[DD-PBE0 on HSE06 geometries] GaAs, defect pair of substitutional Be on the Ga site and a vacancy on the As sublattice, charge -1, spin 1/2, about Cs symmetry, nucleus: As with 4 Ga at 2.44 to 2.52 Å, 5.95 Å from the atom with the most spin, mean of 2 alike (remark: this charge is never the stable one; the isotropic part lacks core polarization): isotropic part of the ⁷⁵As hyperfine interaction = 118 MHz, b(⁷⁵As) (anisotropic hf term, A∥ = a + 2b) = 6.89 MHz